DFT results

crystal & case & theory & remark & result \\
\hline
β-Si$_{3}$N$_{4}$(0001) surface with 6.0 NH$_{2}$ and 6.0 NH groups per nm² & C atom (in C6H19HfN4; bonded to 3 H and N; one of 2 alike) of the adsorbed product of the step N-Hf(NEtMe)3* + N2H4 → N-Hf(NEtMe)2(NHNH2)* + HNEtMe (earlier: Hf(NEtMe)4 binds at N-H and loses NEtMe as HNEtMe), coverage 0.67 per nm² & PBEsol ΔSCF on r²SCAN+rVV10 geometries & its lab check passed, but had no case like this; the product may have lower forms & C 1s XPS peak position on a binding-energy scale zeroed at the adsorbate-free surface's vacuum level and calibrated with one measured line 289.37 eV \\
a-InGaZnO$_{4}$ & Ga atom (bonded to 4 O; 2.48 Å from the defect) at interstitial H (charge -1; as H on metal; nearest metals Zn at 1.6 Å, Zn at 1.7 Å, Ga at 2.5 Å, Ga at 2.8 Å and In at 3.5 Å) & r2SCAN meta-GGA & not checked against measurements; a learned potential made the glass; usually not the lowest form at this charge; includes a lasting rearrangement of the glass; without the cell's charged background, about 0.2 eV higher per unit of positive charge; with the core hole its sign may differ & initial-state Ga 1s binding energy relative to the average for gallium in the defect-free film 0.00 eV; initial-state Ga 1s core-level binding energy shift relative to the same atom in the defect-free structure -0.02 eV \\
wurtzite AlN doped with 16.7% Gd on the cation sites & (0001) film at +3% biaxial strain, one quasi-random Al40Gd8N48 cell & DFT (PBEsol) & not checked against measurements & v$_{L}$ along c at constant D 7.91 km s⁻¹ \\
transition state in the aqueous cleavage of the Ta-N bond of TaO(OH)2-NHTaO(OH)2 (a cluster model of the oxidised surface of a nitride of Ta) by OH⁻ & 3 further explicit waters, etchant at 1 mol/L, hydrolysis; at this point: Ta-N breaks & B3LYP-D4/C-PCM & - & Ta–N distance to the leaving group 3.270 Å; absolute value of the imaginary frequency 56 1/cm \\